DFT results

- scheelite WSrO4 [No. 88], carriers: electrons: a thermal average over PBEsol's bands (fitted to HSE06's, with spin-orbit coupling) (remark: not converged) n-type conductivity effective mass from HSE06 bands 3.370 m₀
- MgMoN2 [P63/mmc]: a thermal average over PBEsol's bands (fitted to HSE06's, with spin-orbit coupling) n-type conductivity effective mass from HSE06 bands 0.549 m₀